{"formula": "Fe4Mn5Rh", "sg": "P4/mmm", "xc": "PET-OMat-S (machine-learned potential)", "formation energy [eV per atom]": 0.04}
{"formula": "HgIn3Sr", "sg": "I4mm", "xc": "r²SCAN+D3(BJ)+SOC", "formation energy [eV per atom]": -0.48}